Simulation summary

the (121) Na$_{2}$CdS$_{2}$ surface [Ibam] was studied in r²SCAN+rVV10, where its surface energy σ equals 0.47 J/m^2.
NaZn2F5 [Cmcm] was studied in r²SCAN+rVV10, where its modulus of rigidity (G) equals 24 GPa and its Young's modulus equals 65 GPa.